Simulation summary

When a 2D sheet of TaSnS2Se2 (#6) (1 layer) is calculated with DFT-LDA, the DOS within ~0.2 eV of EF is 0.399 states/eV per atom.
When the (010) surface of NbWMo (Fmm2) (6.8 Å film) is calculated with DFT (PBEsol), the DOS within ~0.2 eV of EF is 1.093 states/eV per atom.
When NiAs-type PtSn (P63/mmc) is calculated with WC, the DOS within ~0.2 eV of EF is 0.364 states/eV per atom and the average vF is 9.780 10⁵ m/s.
When a Co3PdGe4(100) slab (#12) (17.3 Å film) is calculated with DFT (PBE), the DOS within ~0.2 eV of EF is 0.702 states/eV per atom.
When an AgCuF4(001) slab (#14) (10.6 Å film) is calculated with DFT-LDA, the DOS within ~0.2 eV of EF is 0.521 states/eV per atom.
We ran DFT (PBE) on YMnSi (P4/nmm) and found that its DOS within ~0.2 eV of EF is 0.742 states/eV per atom, its degree of spin polarisation around EF is -42.16 % and its highest spin moment of any atom is 2.100 μ_B.
When a sheet of GeSe2 (P-3m1) (4 layers) is calculated with r2SCAN meta-GGA, the DOS within ~0.2 eV of EF is 0.163 states/eV per atom.
When ordered Hf0.75Ti0.25C (#123) is calculated with DFT (PBEsol), the DOS within ~0.2 eV of EF is 0.145 states/eV per atom, the Voigt–Reuss–Hill shear modulus is 188.0 GPa, the Hill-averaged Young's modulus is 450.6 GPa, the elastic stiffness coefficient c11 is 493.1 GPa, the elastic stiffness coefficient c12 is 149.3 GPa and the elastic stiffness coefficient c13 is 104.1 GPa.
When a (001) film of TiC (about 9 Å thick, with Zr for the outermost Ti) is calculated with PW91, the DOS within ~0.2 eV of EF is 0.211 states/eV per atom.
When a Pd2Zn(010) slab (#62) (8.4 Å film) is calculated with DFT (PBE) (remark: doubtful), the DOS within ~0.2 eV of EF is 0.337 states/eV per atom.
When a PtCoOSe(11-20) slab (#160) (7.7 Å film) is calculated with DFT (PBE), the DOS within ~0.2 eV of EF is 0.713 states/eV per atom.
When a sheet of CuSn3O4 (Pmm2) (2 layers) is calculated with PBE+D3+U, the DOS within ~0.2 eV of EF is 0.227 states/eV per atom.
When L12 Cu3Au is calculated with WC, the DOS within ~0.2 eV of EF is 0.318 states/eV per atom.
When a film, in (110) orientation, of ScN (about 10 Å thick, with Zr for the outermost Sc) is calculated with DFT-LDA, the DOS within ~0.2 eV of EF is 0.390 states/eV per atom.
We ran DFT (PBEsol) on a film, in (0001) orientation, of Ru2Ir (about 13 Å thick ({111} on the underlying cubic axes)) and found that its DOS within ~0.2 eV of EF is 1.167 states/eV per atom.
When Ge3C (#160) is calculated with DFT (PBE), the DOS within ~0.2 eV of EF is 0.147 states/eV per atom and the average vF is 4.089 10⁵ m/s.
We ran DFT (PBEsol) on a Pd2Au3Ag(100) slab (#12) (4.6 Å film) and found that its DOS within ~0.2 eV of EF is 0.636 states/eV per atom.
We ran DFT (PBE) on Ti2OS2 (#187) and found that its DOS within ~0.2 eV of EF is 0.940 states/eV per atom.
When AgCuAl2 (#160) is calculated with vdW-DF, the DOS within ~0.2 eV of EF is 0.290 states/eV per atom.
We ran r2SCAN meta-GGA on a Ti(11-20) slab (#191) (9.1 Å film) and found that its DOS within ~0.2 eV of EF is 1.468 states/eV per atom.
We ran RPBE on a bcc Fe(110) slab (9.9 Å film) and found that its DOS within ~0.2 eV of EF is 1.148 states/eV per atom, its degree of spin polarisation around EF is 18.25 % and its highest spin moment of any atom is 2.519 μ_B.
When ordered Ba0.5Ca0.5 (#221) is calculated with WC, the DOS within ~0.2 eV of EF is 1.490 states/eV per atom and the average vF is 2.840 10⁵ m/s.
When CoNiAl2 (#4) is calculated with DFT-LDA, the DOS within ~0.2 eV of EF is 0.760 states/eV per atom.
When a film, in (11-20) orientation, of MoC (about 7 Å thick) is calculated with DFT (PBEsol), the DOS within ~0.2 eV of EF is 0.458 states/eV per atom.